| crystal | case | functional | remark | distance r(Er–Si) to the nearest Si (counting atoms neighbouring Er or its initial position) [angstrom] | Er–Si stretching force constant for the nearest Si among the neighbors of Er and of its initial site [eV/Å²] | distance r(Er–Si) to the 2nd nearest of the Si atoms adjacent to Er or to its site before relaxation [angstrom] | Er–Si stretching force constant for the 2nd nearest Si atom among the neighbors of Er and of its initial site [eV/Å²] | erbium–carbon separation (2 closest C atoms neighbouring Er or its initial position) [angstrom] | longitudinal force constant between Er and each of the 2 nearest C atoms neighboring it or its starting site [eV/Å²] |
|---|---|---|---|---|---|---|---|---|---|
| 4H-SiC | Er-on-C substitution, 4H polytype, quasi-cubic (k) C site, charge +2, 1 unpaired electron, Er relaxed off the site | PBEsol | from a small supercell, whose images affect the defect strongly | 2.35 | 15.4 | 2.36 | 17.7 | 2.44 | 5.0 |